First-principles data

## Ta₄NbMn in P4/mmm
DFT-r2SCAN results
mean Bader charge (Ta): 0.15 e
mean Bader charge (Nb): 0.06 e
mean Bader charge (Mn): -0.67 e

## BaNiCuSi in P3̄m1
DFT-r2SCAN results
mean Bader basin volume (Ba): 28.5 Å³
mean Bader basin volume (Ni): 16.4 Å³
mean Bader basin volume (Cu): 16.2 Å³
mean Bader basin volume (Si): 20.7 Å³

## CoCm₇Cl₁₂ in R3̄
r²SCAN+U+rVV10 results
energy above hull: 92 meV/atom
density: 6.24 g/cm³
net moment: 0.00 μB per formula unit
formation energy with spin-orbit coupling: -1.917 eV/atom

## CuZnGaSe₃ in Cm
DFT-HSE06 results
computed band gap: 1.20 eV